Simulation summary

Q: What does LAK on r²SCAN geometries give for an In atom (bonded to 6 O at 2.08 to 2.39 Å) in amorphous InGaZnO4 with a low mass density of 5.53 g cm⁻³ (melt-quench model no. 6, without defects) (remark: such values missed their lab check, which had only other elements; a learned potential made the glass)?
A: The quadrupole coupling C_Q of ¹¹⁵In is 213 MHz.